Computed values

DFT (r2SCAN) run on Sb in place of N at the interface of Pd(001) on GaN(0001), 1.42×10¹⁴ per cm² (remark: a lone dopant may differ; an idealized interface; this method failed its lab check on Si and Ge) finished: change in n-type Schottky barrier height (doped − undoped) = -0.30 eV
DFT (r2SCAN) run on substitutional Zr on the Co site at the CoSi2(001)/Si(001) interface (7-fold model), 0.84×10¹⁴ cm⁻² (remark: another sort of site lies lower; an idealized interface; this method failed its lab check) finished: change in n-type Schottky barrier height (doped − undoped) = -0.15 eV
DFT (r2SCAN) run on NiSi(001)/Si(001) interface with C substituted for Si, 1.12×10¹⁴ cm⁻² (remark: another sort of site lies lower; an idealized interface; this method failed its lab check) finished: change in n-type Schottky barrier height (doped − undoped) = -0.03 eV
DFT (r2SCAN) run on Sc-for-Ni substitution at the NiSi/Si interface, NiSi(001) ∥ Si(001), 0.56×10¹⁴ cm⁻² (remark: another sort of site lies lower; a nearly equal site gives another shift; an idealized interface; this method failed its lab check) finished: change in n-type Schottky barrier height (doped − undoped) = -0.11 eV
hybrid DFT (HSE06) run on interfacial Zn_Ga in ZrB2(0001)/GaN(0001), 2.85×10¹⁴ cm⁻² (remark: a lone dopant may differ; an idealized interface; the same calculation in r2SCAN failed its lab check on Si and Ge) finished: change in n-type Schottky barrier height (doped − undoped) = 0.09 eV
DFT (r2SCAN) run on Sc-for-Pt substitution at the PtSi/Si interface, PtSi(001) ∥ Si(001), 0.84×10¹⁴ cm⁻² (remark: another sort of site lies lower; the Fermi level reaches a band edge; an idealized interface; this method failed its lab check) finished: change in n-type Schottky barrier height (doped − undoped) = -0.01 eV
DFT (r2SCAN) run on interstitially incorporated H at the boundary between C49-TiSi2(010) and the Si(001) substrate, 0.84×10¹⁴ cm⁻² (remark: another sort of site lies lower; an idealized interface; this method failed its lab check) finished: change in n-type Schottky barrier height (doped − undoped) = 0.05 eV
hybrid DFT (HSE06) run on Al-doped NiSi(100)/Si(111) interface (Al on Si site), 1.3×10¹⁴ cm⁻² (remark: an idealized interface; the same calculation in r2SCAN failed its lab check) finished: change in n-type Schottky barrier height (doped − undoped) = 0.02 eV